{"formula": "amorphous phase of InGaZnO4 (3 K/ps quench)", "case": "O atom (neighbours Ga at 1.81 Å (which has 4 O), Ga at 1.84 Å (4 O), Zn at 1.92 Å (4 O)), sample 4, generated by quenching, no defect introduced", "xc": "HSE06 ΔSCF on r2SCAN geometries", "remark": "not checked against measurements; a learned potential made the glass", "oxygen 1s core-level binding energy minus its mean value in the film without defects [eV]": 0.12}
{"formula": "Ru", "sg": "P63/mmc", "case": "Cd on Ru's site at the coherent twin boundary on (10-12)", "xc": "DFT (r2SCAN)", "net Bader charge on Cd at the tighter of the fault-plane sites [e]": 0.20, "distance from Cd to its nearest atom, on the tighter site in the fault plane [Å]": 2.607, "QTAIM charge of Cd at a site remote from the fault [e]": 0.26, "shortest bond length of Cd in the bulk-like region away from the fault [Å]": 2.716, "ΔV_rel at a site remote from the fault plane [Å³]": 4.8}
{"formula": "the gas-phase reaction CH3NHCHCH2 → CH3NCHCH2 + H", "xc": "rev-vdW-DF2//PBE0-D3(BJ)", "remark": "not checked against measurements", "reaction enthalpy at 298 K [kJ mol⁻¹]": 352.9}
{"formula": "wurtzite Al0.67Sc0.33N with La on 2.08% of the cation sites", "case": "stress-free, one quasi-random Al31Sc16LaN48 cell", "xc": "DFT (PBEsol)", "remark": "the same calculation in r2SCAN+rVV10 missed its lab check", "electromechanical coupling factor kt² [%]": 22.8}
{"formula": "4H-carborundum", "sg": "P6_3mc", "case": "platinum substitutional on silicon, h configuration on the Si sublattice, M(q = -1) = 3 μ_B, M(q = -2) = 2 μ_B", "xc": "hybrid DFT (HSE06)", "remark": "such values missed their lab check", "relaxation energy in charge state -1, from the equilibrium geometry of charge state -2 [eV]": 0.26, "Huang–Rhys factor in charge state -1, starting from the geometry of charge state -2": 4.2, "effective phonon frequency ħΩ for charge state -1 in the -1/-2 configuration coordinate diagram [meV]": 49, "relaxation energy in charge state -2, from the equilibrium geometry of charge state -1 [eV]": 0.26, "Huang–Rhys factor in charge state -2, starting from the geometry of charge state -1": 4.2, "effective phonon frequency ħΩ for charge state -2 in the -1/-2 configuration coordinate diagram [meV]": 49}
{"formula": "amorphous indium gallium zinc oxide with an atomic ratio of In:Ga:Zn = 1:3:2", "case": "O atom (bonded to 2 Ga and 1 Zn; 2.69 Å from the defect) at an O vacancy holding one H (charge -1; as H on metal; the missing O was bonded to 1 In and 3 Ga; nearest metals Ga at 1.8 Å, Ga at 2.2 Å, In at 2.2 Å, Ga at 2.4 Å and Ga at 3.0 Å)", "xc": "LAK on r2SCAN geometries", "remark": "such values missed their lab check; a learned potential made the glass; metals trap two of the electrons, and in HSE06 such forms are almost never as stable as charge +1; includes a lasting rearrangement of the glass", "nuclear quadrupole coupling constant C_Q of ¹⁷O [MHz]": 4.27}
{"formula": "TaBr5 adsorbed on α-cristobalite SiO2(101) with 4.9 × 10¹⁴ single silanols per cm²", "case": "non-dissociative adsorption, θ = 0.61 nm⁻²", "xc": "r2SCAN+rVV10", "remark": "this method missed its lab check", "adsorption energy E_ads (negative = exothermic) [eV]": -1.11}
{"formula": "the reaction RhCl(CO)2* + AlCl3* → AlCl4* + Rh(CO)2* on Al/Rh-terminated RhAl(110)", "xc": "rev-vdW-DF2", "remark": "this method missed its lab check; a lower path, on which other bonds change too, may exist; only an estimate, as no saddle converged", "ΔE‡ from the separately adsorbed reactants [eV]": 0.24}
{"formula": "self-trapped holes (a peroxide at charge +2) in amorphous In-Ga-Zn oxide (In:Ga:Zn = 1:4:1)", "case": "on atoms within a few Å of an O site at the top of the valence band, originally bonded to Ga at 1.80 Å, In at 2.07 Å, Zn at 2.09 Å, Fermi level at the conduction band minimum, against the perfect film", "xc": "hybrid DFT (HSE06)", "remark": "a learned potential made the glass; not checked against measurements, and a related check on crystals missed; one site in one model; includes a lasting rearrangement of the glass", "defect formation energy, q = +2 [eV]": 3.84}
{"formula": "the gas-phase abstraction VCl4 + SiH3 → VCl3 + SiH3Cl", "xc": "PBE0-D3(BJ)//ωB97X-D3(BJ)", "remark": "the same calculation in ωB97M-V missed its lab check on transition metals' reaction enthalpies", "enthalpy of reaction at 298 K [kJ mol⁻¹]": -158.8}
{"formula": "an isolated pair of neutral Br and In atoms", "case": "lowest electronic state found, classical scattering by the repulsive part of the potential, by centre-of-mass energy", "xc": "scalar-relativistic PBE0", "remark": "not checked against measurements", "diffusion cross section at 100 eV [Å²]": 4.83, "diffusion cross section at 300 eV [Å²]": 3.07, "diffusion cross section at 1000 eV [Å²]": 1.73, "diffusion cross section at 3000 eV [Å²]": 0.900}
{"formula": "a-Si3N4 surface bearing 4.3 NH2 groups and 4.3 NH groups per nm²", "case": "reaction C2F3O2* + H2O → CF3COOH + OH* at a full inhibitor layer of CF3COOH (bound by CF3COOH + NH2* → C2O2F3* + NH3; 3.4 per nm²), cell footprint 1.16 nm², gas pressure set to 10 Pa", "xc": "transition-state theory on ωB97M-V//r2SCAN+rVV10", "remark": "r2SCAN+rVV10 missed its lab check on layers' densities and losses; a higher saddle may lie on the way; its edge-sharing tetrahedra may be unusually reactive; one patch of a glass that a learned potential made; the loss may only thin the layer; the slab has a lower form", "log10(net TOF / s⁻¹) at 150 °C, without competing reactions": -2.9, "log10(net TOF / s⁻¹) at 250 °C, without competing reactions": -2.3, "log10(net TOF / s⁻¹) at 350 °C, without competing reactions": -1.9, "log10(net TOF / s⁻¹) at 450 °C, without competing reactions": -1.6}
{"formula": "reaction COH* → OH* + C* on Ni/Si-terminated NiSi(010) (axes b < a < c)", "xc": "rev-vdW-DF2", "remark": "not checked against measurements", "surface reaction energy ΔE, each adsorbate in its own cell [eV]": -1.20}
{"formula": "amorphous indium gallium zinc oxide with an atomic ratio of In:Ga:Zn = 4:2:3", "case": "In atom (bonded to 5 O at 2.09 to 2.18 Å), sample 1, generated by quenching, no defect introduced", "xc": "LAK on r2SCAN geometries", "remark": "such values missed their lab check, which had only other elements; a learned potential made the glass", "C_Q (e²qQ/h) of ¹¹⁵In [MHz]": 200}
{"formula": "gas-phase dissociative ionization e⁻ + CF2=CFCH=CH2 → CF2CFCHCH⁺ (rearranged) + H + 2 e⁻", "case": "parent molecule: 1,1,2-trifluoro-1,3-butadiene", "xc": "r2SCAN-D4//ωB97X-D3(BJ)", "Eth (thermochemical, 0 K) [eV]": 11.74}
{"formula": "amorphous In-Zn-O with In:Zn = 1:3", "case": "O atom (bonded to 1 In and 3 Zn; 3.22 Å from the defect) at an O vacancy holding two H (charge 0; as two H on metals; the missing O was bonded to 1 In and 3 Zn; nearest metals Zn at 1.9 Å, Zn at 2.1 Å, Zn at 2.2 Å, In at 2.3 Å and Zn at 3.0 Å)", "xc": "LAK on r2SCAN geometries", "remark": "such values missed their lab check; a learned potential made the glass", "nuclear quadrupole coupling constant C_Q of ¹⁷O [MHz]": -0.75}